DFT results

r2SCAN+rVV10 run on cubic SnBaO3 finished: formation energy = -2.56 eV/atom
an estimate of Ce³⁺'s light (r2SCAN+U ΔSCF and a learned potential's force constants, scaled to measurement) run on BaSiO3 (R-3m) finished: estimated energy of Ce³⁺'s 5d-4f emission = 3.96 eV
r²SCAN run on TaY11F36 (C2) finished: shear modulus = 56 GPa, Young's modulus = 147 GPa
r2SCAN+rVV10 run on Ni3Hf3Sb4(310) surface (I-43d), spin-unpolarized (remark: may be polar) finished: surface energy = 1.70 J/m2
r2SCAN+U run on VNiBiO5 (P-1), neutral Ni vacancy defect (Va_{Ni}) finished: change of the net moment by a vacancy = 2.81 μB
r²SCAN run on Ni7CoSi8(110) surface (P-1), spin-unpolarized finished: work function = 5.16 eV
r²SCAN run on Pt5ScGe(112) surface (P4/mmm) finished: surface energy = 1.75 J/m2
r2SCAN+rVV10 run on Sn2K2Se3 (I2_13) finished: density = 3.82 g/cm³, energy above competing phases = 70 meV/atom, cohesive energy = 3.27 eV/atom